Crystal & Symmetry & Method & Result \\
\hline
Ti$_2$MnCo intermetallic & P4/mmm & r2SCAN meta-GGA & quadrupole coupling size (Mn) 15.7 MHz; highest NQR line (Mn) 4.71 MHz; field gradient Vzz (Co) -2.88 ×10²¹ V/m²; field gradient's asymmetry (Co) 0.01; quadrupole coupling size (Co) 29.3 MHz; highest NQR line (Co) 6.28 MHz \\
NaHgIF$_2$ & P2$_1$/m & r²SCAN+SOC & valence spin splitting 0.00 meV; valence spin splitting coefficient α 0.00 eV Å; conduction spin splitting 0.00 meV; conduction spin splitting coefficient α 0.00 eV Å \\